DFT results

transition-state theory on r2SCAN+rVV10 (no better than guessing on published processes) run on bare Si(100), with buckled dimers (p(2×2)) versus dried amorphous SiO2, with strained, exposed Si and 1.4 free OH per nm², initial uptake of GeH4 with no inhibitor, precursor gas at 10 Pa (remark: this method missed its lab check on sticking probabilities; first steps on ideal surfaces, not a film's selectivity; one patch of a glass that a learned potential made; the limits are for a further step that takes 1 s or no time; the slab has a lower form; this approach missed its lab check on selectivity; uptake on bare Si may be too low) finished: log10[r_uptake(bare Si)/r_uptake(dried SiO₂)] at 400 °C (lower bound) = 4.0, log10[r_uptake(bare Si)/r_uptake(dried SiO₂)] at 500 °C (lower bound) = 3.5, log10[r_uptake(bare Si)/r_uptake(dried SiO₂)] at 600 °C (lower bound) = 2.9, log10 uptake rate ratio (bare Si over dried SiO₂, 400 °C, upper bound) = 7.4, log10 uptake rate ratio (bare Si over dried SiO₂, 500 °C, upper bound) = 7.2, log10 uptake rate ratio (bare Si over dried SiO₂, 600 °C, upper bound) = 7.4